First-principles data

RPA@r2SCAN run on Zr₅Tl (P6̄2m, #189) finished: formation energy per atom = -0.04 eV/atom